Calculations on polar o-HfO2 co-doped on the cation sublattice with Y (6.25%) and V (6.25%) (stress-free, one quasi-random Hf28Y2V2O64 cell, single domain, axis 1 the long one and 3 along the polarization as counted from fluorite) with r²SCAN+rVV10 (remark: not checked against measurements) yield an elastic constant C44 of 80 GPa, an elastic constant C55 of 72 GPa and an elastic constant C66 of 95 GPa.